Simulation summary

Bi3SbSeS2Te3 (Cm)
functional: r2SCAN+D3(BJ)
remark: doubtful: it includes the strain energy of another functional's geometry
ΔH_mix relative to Bi3SbS3Te3 (Cm) and Bi3SbSe3Te3 (Cm): -3.723 meV atom⁻¹